Calculated properties

crystal  symmetry  theory  average interband ε_2 from 800 to 2500 nm  average C_abs/V of a small sphere in water (λ = 700–1350 nm) [μm² per μm³]  average C_abs/V of a small sphere in water (λ = 400–700 nm) [μm² per μm³]
orthorhombic Tm₆Ni₂Sn  Immm, no. 71  DFT-r2SCAN  38.9  5.7  17.4
Zr6C5  C2/m  DFT-r2SCAN  17.9  7.1  14.3
orthorhombic Sc₄Bi₃Se  Cmmm, no. 65  DFT-r2SCAN  10.8  5.6  12.8
G-phase Sc₆Ni₁₆Si₇  -  DFT-r2SCAN  37.5  6.1  18.3
D019 Ti₃In  P6₃/mmc, no. 194  DFT-r2SCAN  46.6  5.7  14.9
TbScGe  I4/mmm  DFT-r2SCAN  15.2  4.7  16.5
orthorhombic ScIrGe  Pnma, no. 62  DFT-r2SCAN  20.0  3.9  10.6
hexagonal ScPdGe  P-62m, no. 189  DFT-r2SCAN  19.9  7.3  15.1
orthorhombic Sc₃Co₂Ge₃  Cmcm, no. 63  DFT-r2SCAN  28.6  4.7  14.3
Y3CuO  Cmcm  DFT-r2SCAN  27.7  6.2  28.6
MgNi2Sn  Fm-3m  DFT-r2SCAN  4.6  11.3  17.9
trigonal LiMgIn  P3m1, no. 156  DFT-r2SCAN  29.7  4.1  7.0
rhombohedral Ba₃O  R-3, no. 148  DFT-r2SCAN  15.6  17.1  32.9
monoclinic Zr₄N₅  C2/m, no. 12  DFT-r2SCAN  10.7  11.3  7.8
D019 Ti₃Ga  P6₃/mmc, no. 194  DFT-r2SCAN  49.3  5.0  13.9
LaPd6Sn4  P-6m2  DFT-r2SCAN  40.3  6.5  19.7